DFT results

We ran r2SCAN+rVV10 on NaSrSbI2 in P4/nmm, tetragonal and found that its net magnetic moment μ is 0.00 μB per atom.
When SrAg2Ge2 in I4/mmm is calculated with r2SCAN meta-GGA, the calculated density is 6.93 g/cm3, the formation energy ΔEcp relative to the most competing phases is -20 meV/atom, the cohesive energy (E_coh) is 3.42 eV per atom and the density of states at the Fermi level is 0.29 per eV per atom.
When PtI2 in Pnma is calculated with r2SCAN+D4, the theoretical band gap is 0.89 eV.
When Sb2O2(SO4) in C2/c, monoclinic is calculated with r2SCAN+D4, the enthalpy of formation is -1.45 eV per atom.
We ran r2SCAN+D4 on YBi2O4I in P4/mmm and found that its conduction-band effective mass is 0.24 m₀.
We ran r2SCAN meta-GGA on Na2Pb2O3 in I213, cubic (remark: without LO-TO splitting) and found that its highest Γ-point phonon frequency is 546 cm⁻¹.
We ran DFT (PBE) on Mn2IrPt in P4/mmm, tetragonal and found that its net magnetic moment μ is 0.00 μB per atom.
When Ac2ThO4Te in P4/mmm, tetragonal is calculated with an optimally tuned hybrid (PBE-based), the tuned short-range Fock exchange fraction α is 37.1 % and the Wannier function spread (tuning orbital) is 3.17 Å².
When CuZn2AlS4 in I-4 is calculated with r2SCAN meta-GGA, the enthalpy of formation is -0.97 eV per atom.
We ran r2SCAN+rVV10 on Na2NbO2N in Cmc21, orthorhombic and found that its calculated density is 3.62 g/cm3, its formation energy ΔEcp relative to the most competing phases is 35 meV/atom and its cohesive energy (E_coh) is 5.21 eV per atom.
We ran r2SCAN meta-GGA on ScTaS4 in P2/m, monoclinic and found that its calculated density is 4.40 g/cm3.
We ran r2SCAN+rVV10 on CuPN2 in I-42d and found that its calculated density is 5.36 g/cm3, its formation energy ΔEcp relative to the most competing phases is -14 meV/atom and its cohesive energy (E_coh) is 4.64 eV per atom.
We ran r2SCAN meta-GGA on Na2PdCl5 in P-1, triclinic and found that its mean atomic volume is 24.6 Å³ per atom.
We ran r2SCAN+rVV10 on Tl2Se2S in Cmc21, orthorhombic and found that its lowest zone-centre optical mode frequency is -27 cm⁻¹ and its maximum phonon frequency ω_max at Γ (with NAC) is 345 cm⁻¹.
We ran the Wannier-Mott model (on r2SCAN's masses and permittivity) on CsPb2Br5 in Cmmm, orthorhombic and found that its exciton Bohr radius (Wannier-Mott model) is 13.9 Å and its Wannier-Mott exciton binding energy is 0.113 eV.
When scheelite-type CsTcO4 in I41/a is calculated with r2SCAN meta-GGA (remark: without LO-TO splitting), the highest Γ-point phonon frequency is 952 cm⁻¹.